1. freestanding GaN thin film with (0001) orientation and 6 cation layers derived from the wurtzite structure (P63mc), 2×2 slab, positive and negative faces covered with OH⁻ and H⁺, respectively, at 2 per 35 Å² each: r²SCAN+rVV10 (remark: not checked against measurements; includes the effect of the field from its faces' net charge) excess stress per face along the cell's 6.37 Å edge (positive if tensile) -1.20 N/m, excess stress per face perpendicular to the cell's 6.37 Å edge (positive if tensile) -0.49 N/m, magnitude of the shear excess stress per face along the cell's 6.37 Å edge 0.59 N/m